First-principles data

formula; symmetry; theory; calculated bandgap energy [eV]
Pb1 Pd1 Se1; Pca21, no. 29; HSE06 hybrid DFT; 0.00
Bi1 Mg1 Sr1; I4/mmm, no. 139; HSE06 hybrid DFT; 0.00